Compound, Space group, Functional, Direction-averaged hole mass m_h (harmonic mean) [m_0]
CsRbCaCl4, I4mm, MS2, 3.091